First-principles data

Calculations on the aqueous cleavage of the Ge-Ge bond of Ge(GeH3)(OH)2-GeH3 (a cluster model of germanium) by acid hydrolysis with H3O⁺ (direct mechanism with no adduct intermediate, 3 additional explicit waters, etchant concentration 1 mol/L) with ωB97M-V/SMD//B3LYP-D4 (remark: this method missed its lab check; probably too high, as the hydronium must stay beside the bond) yield an electronic energy of the reactant complex relative to the separated reactants of -53.8 kJ/mol, an electronic energy of the transition state relative to the separated reactants (Ge-O forms, Ge-Ge breaks and H transfer) of 105.1 kJ/mol and an electronic energy of the product complex relative to the separated reactants of -47.7 kJ/mol.
With ωB97M-V/SMD//B3LYP-D4, we obtain for the aqueous cleavage of the Si-C bond of Si(OH)3-CH2NH2 (a cluster model of a low-k film, as made or after a plasma) by HF2⁻ (extra explicit waters: 3, etchant: 1 M, mechanism: associative) (remark: this method missed its lab check) an electronic energy of the reactant complex relative to the separated reactants of -99.8 kJ/mol, an electronic energy of the first transition state relative to the separated reactants (Si-F forms) of -77.2 kJ/mol, an electronic energy of the intermediate relative to the separated reactants (adduct) of -99.3 kJ/mol, an electronic energy of the second transition state relative to the separated reactants (Si-C breaks and H transfer) of 9.3 kJ/mol and an electronic energy of the product complex relative to the separated reactants of -193.8 kJ/mol.
With ωB97M-V/SMD//B3LYP-D4, we obtain for the oxidation of the Si-Si bond in the silicon cluster model Si(OH)3-SiH3 by H2O2 in aqueous solution (oxidation via a stepwise pathway, no additional explicit solvent water, etchant at 1 M) (remark: this method missed its lab check) an electronic energy of the reactant complex relative to the separated reactants of -24.1 kJ/mol, an electronic energy of the first transition state relative to the separated reactants (Si-O forms and H transfer) of 76.4 kJ/mol, an electronic energy of the intermediate relative to the separated reactants (adduct) of 25.8 kJ/mol, an electronic energy of the second transition state relative to the separated reactants (Si-O forms, Si-Si breaks, O-O breaks and H transfer) of 54.8 kJ/mol and an electronic energy of the product complex relative to the separated reactants of -585.1 kJ/mol.
Calculations on the aqueous oxidation of the Si-Si bond of SiH2(OH)-SiH2SiH3 (a cluster model of silicon) by HO2⁻ (3 further explicit waters, etchant at 1 mol/L, multistep oxidation) with ωB97M-V/SMD//B3LYP-D4 (remark: this method missed its lab check) yield an electronic energy of the reactant complex relative to the separated reactants of -72.5 kJ/mol, an electronic energy of the first transition state relative to the separated reactants (Si-O forms) of -46.7 kJ/mol, an electronic energy of the intermediate relative to the separated reactants (adduct) of -69.4 kJ/mol, an electronic energy of the second transition state relative to the separated reactants (Si-O forms, Si-Si breaks, O-O breaks and H transfer) of -48.1 kJ/mol and an electronic energy of the product complex relative to the separated reactants of -599.3 kJ/mol.
Calculations on the aqueous cleavage of the Zn-O bond of Zn(OH)(H2O)2-OZn(OH)(H2O)2 (a cluster model of an oxide of In, Ga, Zn or Sn, such as IGZO or ITO) by HF with H3O⁺ (3 further explicit waters, etchant at 1 mol/L, its parts already together, a path on which the metal first binds the new group) with ωB97M-V/SMD//B3LYP-D4 (remark: this method missed its lab check; includes the metal's uptake of water; the metal may hold too few waters; forms with a further bridge, which can be much lower, were left out) yield an electronic energy of the reactant complex relative to the separated reactants of -182.0 kJ/mol, an electronic energy of the first transition state relative to the separated reactants (Zn-F forms) of -175.5 kJ/mol, an electronic energy of the intermediate relative to the separated reactants (with the bond whole and a new group other than water on the metal) of -187.5 kJ/mol, an electronic energy of the second transition state relative to the separated reactants (Zn-O breaks) of -156.2 kJ/mol and an electronic energy of the product complex relative to the separated reactants of -170.2 kJ/mol.
With ωB97M-V/SMD//B3LYP-D4, we obtain for F⁻-induced Si–Si bond scission in the silicon model cluster Si(SiH3)2(OH)–SiH3 in water (1 further explicit water, etchant at 1 mol/L, associative path) (remark: this method missed its lab check; with so few waters the separated reactants lie too high, so the etchant seems too reactive) an electronic energy of the reactant complex relative to the separated reactants of -52.4 kJ/mol, an electronic energy of the first transition state relative to the separated reactants (Si-F forms) of -44.9 kJ/mol, an electronic energy of the first intermediate relative to the separated reactants (adduct) of -49.6 kJ/mol, an electronic energy of the second transition state relative to the separated reactants (Si-Si breaks) of -27.9 kJ/mol, an electronic energy of the second intermediate relative to the separated reactants (with the bond broken and a new group on the center) of -21.1 kJ/mol and an electronic energy of the third transition state relative to the separated reactants (H transfer) of -15.7 kJ/mol.
With ωB97M-V/SMD//B3LYP-D4, we obtain for the aqueous cleavage of the Si-Si bond of SiH3-SiH3 (a cluster model of silicon) by water (helped by ethylenediamine) (extra explicit waters: 3, etchant: 1 M, mechanism: associative) (remark: this method missed its lab check) an electronic energy of the reactant complex relative to the separated reactants of -16.8 kJ/mol, an electronic energy of the first transition state relative to the separated reactants (Si-O forms and H transfer) of 14.7 kJ/mol, an electronic energy of the first intermediate relative to the separated reactants (adduct) of 5.5 kJ/mol, an electronic energy of the second transition state relative to the separated reactants (Si-Si breaks) of 15.1 kJ/mol, an electronic energy of the second intermediate relative to the separated reactants (with the bond broken and a new group on the center) of 1.9 kJ/mol and an electronic energy of the third transition state relative to the separated reactants (H transfer) of 6.6 kJ/mol.
With ωB97M-V/SMD//B3LYP-D4, we obtain for the aqueous cleavage of the Si-O bond of Si(CH3)3-OSi(OH)3 (a cluster model of a silylated oxide or low-k film) by H2PO4⁻ (3 further explicit waters, etchant at 1 mol/L, direct path with no adduct) (remark: this method missed its lab check) an electronic energy of the reactant complex relative to the separated reactants of -62.9 kJ/mol, an electronic energy of the transition state relative to the separated reactants (Si-O forms and Si-O breaks) of 50.4 kJ/mol and an electronic energy of the product complex relative to the separated reactants of -58.5 kJ/mol.